First-principles data

| Crystal | Symmetry | Functional | Remark | Electronic DOS in a window of about ±0.4 eV centered on the Fermi energy [states/eV per atom] |
|---|---|---|---|---|
| Y2Rh2In | #12 | DFT-PBEsol | doubtful: it relaxed to a cell whose proportions differ from the given one's by over 8% | 0.644 |